DFT results

SG4 gives trigonal Pb₃Sn₃S₂Se₄ [P3̄m1] a frequency of the lowest Γ-point optical mode (negative values denote imaginary frequencies) of 33.86 cm^-1.
HSEsol predicts that hexagonal BaLa [P6̄m2] has a frequency of the lowest Γ-point optical mode (negative values denote imaginary frequencies) of 37.06 cm^-1.
DFT-r2SCAN gives cubic InNbO₄ [F4̄3m] a frequency of the lowest Γ-point optical mode (negative values denote imaginary frequencies) of 11.98 cm^-1.
DFT-PBEsol gives rhombohedral KCd₂BO₃BrCl [R3] a frequency of the lowest Γ-point optical mode (negative values denote imaginary frequencies) of 28.06 cm^-1, an average ε_∞ of 2.660, a n_avg (long-wavelength limit, mean over directions) of 1.631 and a signed birefringence (n_ε − n_ω) of 0.021.
MACE-MPA-0 (machine-learned potential) gives BiAlS3 [P21/m] a frequency of the lowest Γ-point optical mode (negative values denote imaginary frequencies) of 44.35 cm^-1.
DFT-PBEsol gives cubic MgScCu₂ [Fm3̄m] (+1% biaxial strain parallel to (111)) a frequency of the lowest Γ-point optical mode (negative values denote imaginary frequencies) of 91.87 cm^-1.
DFT-HSE06 gives tetragonal CdAs₂ [I4₁22] (-3% biaxial strain parallel to (110)) a frequency of the lowest Γ-point optical mode (negative values denote imaginary frequencies) of 50.41 cm^-1.
PET-OMat-S (machine-learned potential) predicts that LaPd3Au2 [P6/mmm] has a frequency of the lowest Γ-point optical mode (negative values denote imaginary frequencies) of -28.21 cm^-1.
DFT-PBEsol predicts that w-BN [P63mc] (+1% biaxial strain in the (11-20) plane) has a frequency of the lowest Γ-point optical mode (negative values denote imaginary frequencies) of 465.8 cm^-1, an average κ_L at 300 K of 636.3 W/(m·K), an in-plane (⊥ c) lattice thermal conductivity at 300 K of 655.5 W/(m·K), a c-axis lattice thermal conductivity at 300 K of 597.9 W/(m·K) and a mean phonon thermal conductivity κ_ph at 300 K, excluding phonon-isotope scattering of 1203 W/(m·K). Experimentally, unstrained BN (hexagonal, P63/mmc) has a thermal conductivity of 390 W/(m K) (in the basal plane, 298 K, bulk) and a thermal conductivity of 1.7 W/(m K) (polycrystal, along c, 298 K, pyrolytic BN, textured). Experimentally, unstrained BN (zincblende, F-43m) has a thermal conductivity of 740 W/(m K).
DFT-PBEsol gives cubic Ru₃Ga [Fm3̄m] (with the lattice vectors of Fe₃Ga) a frequency of the lowest Γ-point optical mode (negative values denote imaginary frequencies) of 284.2 cm^-1.
DFT-HSE06 predicts that rhombohedral Ti₂Nb₂Ru [R3̄m] has a frequency of the lowest Γ-point optical mode (negative values denote imaginary frequencies) of 162.0 cm^-1.
DFT-PBEsol gives Sr4P2HBr [R-3m] a frequency of the lowest Γ-point optical mode (negative values denote imaginary frequencies) of 43.56 cm^-1, an average ε_∞ of 6.124 and a n_avg (long-wavelength limit, mean over directions) of 2.475.
SevenNet-l3i5+D3(BJ) (machine-learned potential) predicts that ScPO4 [P2/c] has a frequency of the lowest Γ-point optical mode (negative values denote imaginary frequencies) of 143.5 cm^-1.
PET-OMat-S (machine-learned potential) gives tetragonal Nb₅Ag [P4/mmm] (with the lattice vectors of Nb₅Cu) a frequency of the lowest Γ-point optical mode (negative values denote imaginary frequencies) of 70.23 cm^-1.
DFT-PBEsol predicts that trigonal EuMn₂Sb₂ [P3m1] has a frequency of the lowest Γ-point optical mode (negative values denote imaginary frequencies) of 68.12 cm^-1.
DFT-PBEsol predicts that cubic MgZn₃O₄ [P4̄3m] (P = 8 GPa) has a frequency of the lowest Γ-point optical mode (negative values denote imaginary frequencies) of 116.5 cm^-1, an average κ_L at 300 K of 29.10 W/(m·K) and a mean phonon thermal conductivity κ_ph at 300 K, excluding phonon-isotope scattering of 32.11 W/(m·K).
DFT-PBEsol predicts that Sc4PAsBi2 [P2/m] (+3.6% shear strain between [010] and [001]) has a frequency of the lowest Γ-point optical mode (negative values denote imaginary frequencies) of 64.20 cm^-1.
DFT-PBEsol predicts that cubic Au₄Mg₃In₅ [P4̄3m] has a frequency of the lowest Γ-point optical mode (negative values denote imaginary frequencies) of 62.77 cm^-1.
DFT-r2SCAN gives orthorhombic Pd₂B [Pnnm] (-2.4% biaxial strain parallel to (100)) a frequency of the lowest Γ-point optical mode (negative values denote imaginary frequencies) of 86.57 cm^-1.
DFT-r2SCAN gives MgAlGaSnAs4 [I-4] (at 2 GPa) a frequency of the lowest Γ-point optical mode (negative values denote imaginary frequencies) of 73.00 cm^-1.
MACE-MPA-0 (machine-learned potential) gives Rb2InBi [Cmcm] (on the lattice of Rb2AuBi) a frequency of the lowest Γ-point optical mode (negative values denote imaginary frequencies) of -64.81 cm^-1.
DFT-PBEsol gives In5N3P2 [R-3m] a frequency of the lowest Γ-point optical mode (negative values denote imaginary frequencies) of 60.45 cm^-1.
DFT-PBEsol gives tetragonal La₂InCd [P4/mmm] a frequency of the lowest Γ-point optical mode (negative values denote imaginary frequencies) of 76.64 cm^-1.
DFT-r2SCAN gives tetragonal Cs₂K₂Mg₄SbAs₃ [I4mm] (+1.5% biaxial strain parallel to (001)) a frequency of the lowest Γ-point optical mode (negative values denote imaginary frequencies) of 49.39 cm^-1.
DFT (LDA) gives cubic Sr₂CdH₆ [Fm3̄m] a frequency of the lowest Γ-point optical mode (negative values denote imaginary frequencies) of 28.36 cm^-1 and a signed birefringence (n_ε − n_ω) of 0.000.
rev-vdW-DF2 predicts that Y2ZrP3 [I4/mmm] (+1% biaxial strain in the (001) plane) has a frequency of the lowest Γ-point optical mode (negative values denote imaginary frequencies) of 103.3 cm^-1.
DFT-r2SCAN gives Rb2SrCd2S4 [C2/m] (+2% biaxial strain in the (001) plane, other dimensions held) a frequency of the lowest Γ-point optical mode (negative values denote imaginary frequencies) of 41.18 cm^-1, an average ε_∞ of 3.997 and a n_avg (long-wavelength limit, mean over directions) of 1.999.
HSE06+D3(BJ) predicts that ThSe2Cl2 [C2/m] (-1.5% biaxial strain in the (001) plane) has a frequency of the lowest Γ-point optical mode (negative values denote imaginary frequencies) of 39.58 cm^-1.
r²SCAN+D3(BJ) predicts that Zn2SiGeSe6 [R3] (-0.75% uniaxial strain along [0001]) has a frequency of the lowest Γ-point optical mode (negative values denote imaginary frequencies) of 59.98 cm^-1.
DFT-PBEsol gives Nb5Pt3 [Cmmm] a frequency of the lowest Γ-point optical mode (negative values denote imaginary frequencies) of 67.26 cm^-1.
r²SCAN+D3(BJ)-ATM predicts that KNa2ZnH5 [Immm] (-1.5% biaxial strain in the (001) plane) has a frequency of the lowest Γ-point optical mode (negative values denote imaginary frequencies) of 87.99 cm^-1, an average ε_∞ of 3.848 and a n_avg (long-wavelength limit, mean over directions) of 1.962.
PET-OMat-S (machine-learned potential) gives L10 VPt (+3% biaxial strain parallel to (100)) a frequency of the lowest Γ-point optical mode (negative values denote imaginary frequencies) of 135.2 cm^-1.